Calculated properties

* film of HfGe on Si (001): r2SCAN with HSE06 band edges n-type barrier height 0.341 eV, p-type barrier height 0.778 eV
* Pd$_{3}$Sn (100) (Pm-3m)/InGaAs$_{2}$ (100) (P-4m2) [zincblende (110)]: r2SCAN+rVV10 with HSE06 band edges (remark: this method failed a lab check: a barrier's change between two metals on one substrate) n-type barrier height -0.0389 eV, p-type barrier height 0.598 eV
* film of NiSi on InAlP$_{2}$ (001): r2SCAN with HSE06 band edges (remark: this method failed a lab check: a barrier's change between two contacts on one III–V crystal; this method failed a lab check: a barrier's change between two nitrides or other such compounds on Si or Ge) n-type barrier height 1.02 eV, p-type barrier height 1.21 eV
* amorphous Zr0.6Y0.4O1.8 on GaN: r2SCAN with hybrid band edges (remark: a learned potential made the glass; this method failed a lab check: barrier for electrons) conduction band offset (barrier for electrons) 1.39 eV
* Mn$_{2}$Au (001) (I4/mmm)/NaScO$_{2}$ (10-14) (R-3m): r2SCAN+rVV10 with HSE06 band edges (remark: this method failed a lab check: a barrier's change between two metals on one substrate) n-type barrier height 1.01 eV, p-type barrier height 4.77 eV
* 1L Sb$_{2}$Te$_{3}$ in contact with TiSe$_{2}$: r2SCAN+rVV10 with HSE06 band edges (remark: this method failed a lab check: a barrier's change between two contacts, against spectra) n-type barrier height 0.534 eV, p-type barrier height 0.200 eV
* Pt (111) (Fm-3m)/Ta$_{2}$O$_{5}$ (100) (C2/c): r2SCAN+rVV10 with HSE06 band edges (remark: this method failed a lab check: a barrier's change between two metals on one substrate) n-type barrier height 1.20 eV, p-type barrier height 3.49 eV; vs measured: Pt on Ta2O5: Schottky barrier for electrons 0.7 eV (film, in Pt/Ta2O5/HfO2-x/Ti memristor stack)
* Y$_{2}$C (0001) (R-3m)/BaAgSb (10-10) (P6$_{3}$/mmc), lattice match 2: r2SCAN+rVV10 with HSE06 band edges (remark: this method failed a lab check: a barrier's change between two metals on one substrate) n-type barrier height 0.485 eV, p-type barrier height -0.130 eV